Computed values

HSE06 (partly with r2SCAN force constants) + T-matrix and Boltzmann transport gives interstitial hydrogen in 4H-silicon carbide (P63mc, no. 186) (4H polytype, charge -1, no free-carrier scattering, 1e20 defects/cm³, averaged over directions) (remark: the same calculation in r2SCAN missed its lab check on dopants that give free carriers; the defect's scattering is probably a little low) a loss of lattice thermal conductivity (LTC) at 300 K of 38 % and an extra thermal resistivity at T = 300 K of 1.3 m K/kW.